Computed values

At the SG4 level, the (11-20) Pb3SnS3Se surface [R3m] (film thickness 10.4 Å) (remark: doubtful: the cell's symmetry or starting geometry may have kept it from a lower structure) shows an EA of 3.61 eV.
At the hybrid DFT (HSE06) level, the (001) strontium nitride fluoride surface [Fd-3m] (film thickness 5.3 Å) shows an EA of 1.39 eV.
According to DFT (r2SCAN), a Ba_La⁰ center in BaLaAuTe3 [P2_1/m] (24-atom host supercell) has a calculated energy gap between occupied and unoccupied states of 0.000 eV.
According to DFT (r2SCAN), La2FeGe4 [Amm2] (remark: doubtful) has a bulk modulus B of 73 GPa.
At the AM05 level, a Si_i⁰ center in ordered Ge2.75Si0.25C [Pm] (48-atom host supercell) shows a calculated energy gap between occupied and unoccupied states of 0.000 eV.
At the hybrid DFT (HSE06) level, a (100) film of CdCoOS (about 11 Å thick (on the ordered crystal's own axes)) shows a net magnetization of 0.55 μB per atom.
At the B1WC level, a Mo_W center in WSi2O6 [C2/c] (on 1 of 4 sublattice sites) shows a calculated largest energy gap near the Fermi level of 1.787 eV and a calculated energy gap between occupied and unoccupied states of 1.290 eV.
At the SevenNet-0 (machine-learned potential) level, La substituting for Y in YAlO3 [Pnma] (1 in 8) shows a ΔE_sub of 0.32 eV.
According to DFT-PBEsol, neutral vanadium on the Zr site in Zr2VCo3 [R-3m] (24-atom host supercell) has an avg. 1NN radial relaxation around the defect (+ outward, − inward) of -0.038 Å and a maximum host-atom displacement Δr_max of 0.201 Å.
At the hybrid DFT (HSE06) level, the (100) silver thioarsenate surface [I-42m] (film thickness 5.6 Å) shows an EA of 3.85 eV.
According to hybrid DFT (HSE06), a v_Te⁰ center (site 2 of 2) in Ge6S3SeTe2 [Pm] (24-atom cell, chemical potentials of the pure elements) (remark: doubtful: it includes the strain energy of another functional's geometry) has a formation energy E_f of 1.55 eV.
At the r²SCAN+D3(BJ) level, the (100) MgZn2S2Se surface [Imm2] (film thickness 7.8 Å) shows an ionization potential of 6.22 eV.